HISS predicts that B on Si's site next to a vacancy of Si in diamond cubic Si (Fd-3m) (net spin 1 μB at charge 0 and 2 μB at charge -1) (remark: the spin is unsure; the carrier changes its orbital on the way; from an extrapolated curve; such barriers missed their lab check, and real ones can be far lower) has a classical electron capture barrier at charge 0 from the configuration coordinate diagram of 0.04 eV and a height of the crossing point above the initial-state minimum in the configuration coordinate diagram, hole capture at q = -1 of 0.75 eV. RPBE on r²SCAN+rVV10 geometries predicts that single Au atom on freestanding 1H-WS2 monolayer with two adjacent S vacancies in the top S layer (remark: the same calculation in r2SCAN+rVV10 missed its lab check) has a binding energy at the most stable site, relative to the free atom (positive = bound) of 1.81 eV, a transition-state energy relative to the isolated atom, for passage through the sheet of 4.15 eV, an energy change from an adatom on the pristine sheet to the most stable site of -1.56 eV and a ΔETS for passing through the sheet (ref. adatom on pristine sheet) of 4.40 eV. r²SCAN + a Boltzmann size-effect model predicts that CaF2-type NiSi2 (single-crystalline, (111) top surface, I ∥ [10-1], specularity parameter p = 0 at all surfaces) (remark: not checked against measurements; its bulk resistivity comes from a calculation that missed its lab check) has a resistivity at 295 K for a film thickness of 5 nm of 28.6 μΩ cm, a resistivity at 295 K for a film thickness of 10 nm of 20.2 μΩ cm and a resistivity at 295 K for a film thickness of 20 nm of 15.7 μΩ cm. HSE06 gives tungsten at an interstitial site in ScAl7N8 (scandium aluminum nitride) (Cm, No. 8) (chemically ordered alloy, elemental reservoirs (Δμi = 0 for all species)) (remark: a lower state may be missing; a hybrid suits this metal reservoir poorly; not checked against measurements) an energy of formation for net charge +1 with the electron chemical potential at the VBM of 5.78 eV and an energy of formation for net charge 0 with the electron chemical potential at the VBM of 9.92 eV. r²SCAN+rVV10 gives the clean α-MoO3(010) surface with an adsorbed Mo_4 cluster (prior to any reaction with the substrate) (remark: this method missed its lab check; an atom lies within the surface; a larger cell may hold a lower, longer shape; the program warned about an electronic state; the flat form isn't level) an energy of the heaped or upright form less the flat-lying form of -0.85 eV. transition-state theory on rev-vdW-DF2//r²SCAN+rVV10 predicts that the reaction C5H7O2* + H2 → Hacac + H* at a full inhibitor layer of acetylacetone (enol) (bound by Hacac + NH2* → C5H7O2* + NH3; 3.4 per nm²) on amorphous Si3N4 with 4.3 NH2 and 4.3 NH per nm² (1.16 nm² cell, gas at 10 Pa) (remark: r2SCAN+rVV10 missed its lab check on layers' densities and losses; a higher saddle may lie on the way; its edge-sharing tetrahedra may be unusually reactive; one patch of a glass that a learned potential made; the slab has a lower form) has an Arrhenius activation energy Ea with the adsorbed state as initial state, T = 250 °C of 1.95 eV, a log10 of the forward rate constant from the adsorbed state (s⁻¹) at 250 °C of -8.3, a log10(k_rev/s⁻¹) at 250 °C of -4.7 and a log10 of the reaction probability per impingement at T = 250 °C of -21.2. HSE06-D3(BJ)//r²SCAN+rVV10 gives the reaction O-SiMe3* + AlCl3 → O-AlCl2* + SiMe3Cl (inhibitor's displacement; following O-H* + SiMe3(NMe2) → O-SiMe3* + HNMe2; the grafted Si is bonded to one O of the surface) on silanol-terminated SiO2(101) in the α-cristobalite structure, αOH = 4.9 OH/nm² (single silanols only) (A = 1.63 nm² per surface cell) (remark: not checked against measurements; a higher saddle may lie on the way; other bonds change too) an activation energy with respect to the adsorbed reactant of 1.37 eV, a transition-state energy relative to the separated reactants of -0.35 eV, a barrier for the back reaction of the adsorbed products of 1.15 eV and an energetic span of the reaction path, desorption included (largest rise from any state to a later one) of 1.39 eV. r²SCAN+rVV10 predicts that Zn and Zr co-doped wurtzite AlN (8.33% and 8.33% of cation sites, respectively) (unstressed, one Al40Zn4Zr4N48 SQS, uniform polarity inversion across the flat-layer hexagonal state) has a mean anion travel with respect to the cation sublattice of 1.142 Å and a path-averaged Z* per anion of -2.97 e. HSE06 on r²SCAN geometries gives an In atom (with a share of the trapped electrons; neighbours O at 2.10, 2.23, 2.31, 2.43 and 2.45 Å; nearest metal In at 2.81 Å; 2.02 Å from the defect) at an O vacancy (charge 0; the missing O was bonded to 3 In and 1 Ga; nearest metals In at 2.0 Å, Ga at 2.0 Å, In at 2.2 Å, In at 2.5 Å and Zn at 3.5 Å) in a-InGaZnO4 at a low density of 4.75 g/cm³ (remark: such values missed their lab check, which had only other elements; a learned potential made the glass) a C_Q(¹¹⁵In) of -345 MHz and a ηQ of 0.21. r2SCAN gives an O atom (bonded to 2 Ga and 1 Zn; 3.62 Å from the defect) at an O vacancy (charge +2; the missing O was bonded to 1 Ga and 3 Zn; nearest metals Zn at 2.1 Å, Zn at 2.2 Å, Zn at 2.3 Å, Ga at 2.4 Å and Zn at 3.5 Å) in Ga-Zn-O in the amorphous phase (Ga:Zn at. ratio 1:5) (remark: not checked against measurements; a learned potential made the glass; includes a lasting rearrangement of the glass; without the cell's charged background, about 0.2 eV higher per unit of positive charge; with the core hole its sign may differ) an initial-state O 1s core-level shift (CLS) from the mean O binding energy in the defect-free film of 0.52 eV and an O 1s binding energy shift in the initial-state approximation, relative to the same atom without the defect of 0.52 eV. rev-vdW-DF2 predicts that CCC* dissociation into C2* and C* on the Si-terminated Mo5Si3(110) surface (remark: not checked against measurements) has a ΔE_rxn (species adsorbed separately) of 1.31 eV. optB88-vdW//rev-vdW-DF2 predicts that H2* dissociation to 2 H* on Ir(111) pre-covered with 16.5 Si atoms/nm² (in-plane cell area 1.03 nm²) (remark: the same calculation in rev-vdW-DF2 missed its lab check on clean surfaces' barriers; the layer has a lower arrangement that the search missed; the layer is metastable; the clean surface's value is doubtful; it binds differently on the clean surface) has a difference in gas-referenced transition-state energy between the covered and clean surfaces (covered − clean) of 0.60 eV. HSE06 ΔSCF on r²SCAN geometries predicts that a defect pair of a carbon atom occupying a sulfur lattice site and hydrogen at an interstitial site in tungstenite (WS2) (P6_3/mmc, No. 194) (2H polytype, at the measured lattice, charge -1, atom: S with 3 W at 2.40 Å and 1 C at 2.77 Å, 2.8 Å from the defect) (remark: such values missed their lab check, which had only other elements) has a S 2p BE shift vs. pristine crystal of -0.58 eV. r2SCAN gives the Σ75 (7-51)[11-2] symmetric tilt grain boundary in rock-salt TiN (remark: not checked against measurements) a work of separation (W_sep) of 3.16 J m⁻². transition-state theory on optB88-vdW//r²SCAN+rVV10 gives the reaction [C4H9S]* + RuCp2 → C5H5* + [C4H9S]Ru(C5H5) (RuCp2 = bis(cyclopentadienyl)ruthenium) at a full inhibitor layer of butanethiol (bound by BuSH → C4H9S* + ½ H2; 6.1 per nm²), less one molecule per cell, on clean (111) surface of copper (10 Pa gas pressure, 1.48 nm² cell) (remark: not checked against measurements; from a constrained structure, not a true saddle; the products lie above the transition state; the top may be a constrained point on the way into the layer; with estimated vibrations) a log₁₀ of the net reaction rate per surface site (s⁻¹) at 150 °C, side reactions ignored of -27.5, a log₁₀ of the net reaction rate per surface site (s⁻¹) at 250 °C, side reactions ignored of -21.0 and a log₁₀ of the net reaction rate per surface site (s⁻¹) at 350 °C, side reactions ignored of -16.6. ωB97M-V/SMD//B3LYP-D4 gives the aqueous cleavage of the Si-O bond of SiF2-O in the ring SiF2O(SiH2O)4 (a cluster model of SiO2) by HF2⁻ (associative attack at 1 molar etchant, with 3 more water molecules included explicitly) (remark: this method missed its lab check) an electronic energy ΔE of the prereaction complex referenced to the free reactants of -41.5 kJ/mol, an electronic energy change from the separated reactants to the first transition state (forming the Si-F bond) of -41.4 kJ/mol, an electronic energy of formation of the first intermediate (adduct) from the isolated reactants of -79.7 kJ/mol, an electronic energy of the second transition state relative to the separated reactants (Si-F forms and H transfer) of -60.3 kJ/mol, an electronic energy of the addition intermediate Int2 relative to the separated-reactant asymptote of -97.1 kJ/mol and an electronic energy of the third transition state (hydrogen transfer) with respect to the separated reactants of -97.3 kJ/mol. r²SCAN with spin–orbit coupling predicts that Zr2CuSi4 (zirconium copper silicide) (Cmcm, No. 63) (relaxed using the r2SCAN functional, c the shortest axis and b the longest) has a ballistic conductance per unit area across the (111) plane of 0.334 ×10¹⁵ S/m². HSE06 predicts that molybdenum at an interstitial site in monoclinic HfO2 (P2_1/c, No. 14) (total magnetic moment 1 μB for q = +5 and 2 μB for q = +4) (remark: the spin is unsure; an unsure charge correction; the host also self-traps holes; such energies were too low in their lab check) has an Eem for hole capture at q = +4 (vertical, if radiative) of 0.36 eV and a vertical photoionization energy for hole emission from charge state +5 of 2.28 eV. RPBE//rev-vdW-DF2 gives the loss of one H atom from adsorbed CH3CCCCH3 to the Al/Rh-terminated RhAl(110) surface, leaving CH3CCCCH2* and H* (remark: not checked against measurements) a ΔE_rxn (species adsorbed separately) of -0.06 eV. PBEsol predicts that wurtzite GaN containing 4.17 at.% scandium relative to total cations (zero stress, one Ga46Sc2N48 special quasirandom structure (SQS), single-domain) (remark: not checked against measurements) has an elastic stiffness constant C11 of 332 GPa, an elastic stiffness constant C12 of 129 GPa, an elastic stiffness constant C13 of 98 GPa, an elastic stiffness constant C33 of 359 GPa and an elastic stiffness constant C44 of 88 GPa. r2SCAN predicts that an O atom (neighbours Ga at 1.89 Å (which has 5 O), Zn at 2.01 Å (5 O), In at 2.07 Å (6 O), In at 2.15 Å (6 O)) in amorphous phase of In-Ga-Zn-O with 2:2:1 cation stoichiometry (defect-free quenched configuration #5) (remark: not checked against measurements; a learned potential made the glass) has an initial-state O 1s core-level shift (CLS) from the mean O binding energy in the defect-free film of 0.29 eV. optB88-vdW//r²SCAN+rVV10 predicts that HfCl4 adsorbed on a full inhibitor layer of 3-hexyne (bound by hexyne + H* → C6H11*; 2.8 per nm²), less one molecule per cell, on Cu2O(100) with 5.6 bridging OH per nm² (a model of copper's native oxide) (1.43 nm² cell) (remark: not checked against measurements; includes a rearrangement of the surface) has a non-dissociative adsorption energy (negative if bound) of -1.22 eV. transition-state theory on r²SCAN-D4//PBE0-D3(BJ) with Lindemann falloff gives the gas-phase reaction SiH2(CH3)2 → Si(CH3)2 + H2 (remark: the same calculation in ωB97M-V missed its lab check on main-group rates) a log10 of the pressure-dependent rate constant in s⁻¹ at 300 °C and 100 Pa of N2 of -10.4. r²SCAN+rVV10 gives Mg and Ge co-doped wurtzite GaN (16.7% and 16.7% of cation sites, respectively) (σ = 0, single SQS configuration, Ga32Mg8Ge8N48) (remark: the same calculation in HSE06 missed its lab check) a calculated band-gap energy (counting any defect levels) of 1.6 eV. HSE06 gives interstitial F in non-crystalline Ga-Zn oxide of metal ratio Ga:Zn = 1:1 (fluoride site at q = -1, bond lengths F–Zn 1.97 and 2.43 Å, F–Ga 2.05 Å, EF at the CBM, referenced to ½F2) (remark: a learned potential made the glass; not checked against measurements; one site in one model) a defect formation energy, q = -1 of -3.55 eV. scalar-relativistic Hartree-Fock predicts that a single gas-phase pair of neutral Xe and Re atoms (lowest state found, impact parameter b = 0, vs. Ecm) (remark: not checked against measurements) has a minimum interatomic separation R_min in a collision at 300 eV of 1.027 Å, a minimum interatomic separation R_min in a collision at 1000 eV of 0.763 Å and a minimum interatomic separation R_min in a collision at 3000 eV of 0.560 Å. LAK on r²SCAN geometries gives an O atom (neighbours Ga at 1.81 Å (which has 4 O), Ga at 1.90 Å (3 O), Ga at 1.97 Å (5 O); 3.77 Å from the defect) at an O vacancy holding one H (charge 0; as H on metal; the missing O was bonded to 3 Ga; nearest metals Ga at 1.8 Å, Ga at 1.9 Å, Ga at 2.8 Å, Ga at 2.9 Å and Zn at 3.4 Å) in Ga-Zn-O in the amorphous phase (Ga:Zn at. ratio 5:1) (remark: a learned potential made the glass; the structure isn't a minimum in HSE06; this form is never the stable one in HSE06) a s-orbital spin population in the atom's PAW sphere of 0.010 electrons and a p-projected spin density integrated over the atomic PAW sphere of 0.082 electrons. B2GP-PLYP-D3(BJ)//ωB97X-D3(BJ) gives the gas-phase dissociation TiCpMe2 → TiCpMe + CH3 (remark: not checked against measurements) a bond dissociation energy D_0 of 2.47 eV. HSE06 predicts that an arsenic atom occupying a titanium lattice site in Pb2ZrTiO6 (lead zirconium titanium oxide) (R3m, No. 160) (remark: the host's gap is unsure; this method missed its lab check) has a (−/+) transition level above the valence band of 2.47 eV and a (−/+) transition level below the conduction band of 1.46 eV. LDA gives polar orthorhombic (Pca21) Hf0.5Zr0.5O2 with N on 1.56% of the anion sites and F on 1.56% of the anion sites (zero external stress, one Hf16Zr16O62NF SQS supercell, one domain, index 1 for the long axis and 3 for the polar axis, pointing along P relative to fluorite) (remark: not checked against measurements) an elastic stiffness constant C11 of 418 GPa, an elastic stiffness constant C22 of 406 GPa, an elastic stiffness constant C33 of 395 GPa, an elastic stiffness constant C23 of 139 GPa, an elastic stiffness constant C13 of 133 GPa and an elastic stiffness constant C12 of 169 GPa. r²SCAN+rVV10 predicts that SiF2 adsorbed on bare C54-TiSi2(001) (coverage 0.64 per nm², intact) (remark: not checked against measurements; the thin slab distorts; the surface is metastable, as it has a lower form; a bond of the surface opens) has a ΔE_ads (negative means binding) of -2.65 eV. r²SCAN-D4//ωB97X-D3(BJ) gives gaseous MoCl(PMe3)2⁻ (triplet, anion of: chlorobis(trimethylphosphine)molybdenum) (remark: the singlet is spin-contaminated, so the true gap is probably about twice this) a S–T gap E_singlet − E_triplet (without ZPVE) of 0.14 eV.